Simulation summary

formula; symmetry; theory; minimum band offset relative to CdTe (HSE06) [eV]; E_CBM − E_CBM(CdTe) for the most stable facet in HSE06 [eV]; HSE06 hole injection barrier from CdTe at the lowest-energy surface [eV]
monoclinic SrCd2Br6(001) slab; C2/m; band alignment (HSE06, as a correction to r2SCAN+rVV10); 0.27; 0.27; 2.27